YMnFeSi2(1 0 0) in I-4m2, t_film = 5.8 Å; r²SCAN (remark: doubtful: it includes the strain energy of another functional's geometry); surface formation energy 2.03 J m⁻²
trivanadium tetrasulfide in P6_3/m, substitutional bismuth on the vanadium site, substituted fraction x = 1/12; r²SCAN; mean density of states in a window of roughly ±0.4 eV centred on EF 0.470 states/eV per atom
Pt5PdSe12 in C2/m; rVV10; mean density of states in a window of roughly ±0.4 eV centred on EF 0.297 states/eV per atom
PtNi5 in P4/mmm; r²SCAN; net spin moment 0.67 μ_B/atom
Mg2CdZnTe4 in Cm; GW (G₀W₀@HSE06); computed electronic band gap 2.91 eV
Ag2CdSiS3Se(0 1 0) in Cm, t_film = 7.8 Å; MACE-MPA-0+D3(BJ) (machine-learned potential); surface formation energy 0.56 J m⁻²
MgMn2SnO6 in R3; HSE06 (remark: doubtful); computed largest Eg near the Fermi energy 1.286 eV
Si2S3Se in Cm, substitutional oxygen on the sulfur site (site 1 of 3), doped with 16.7% oxygen; HSE12s+SOC; computed largest Eg near the Fermi energy 3.997 eV; computed occupied-unoccupied gap 3.997 eV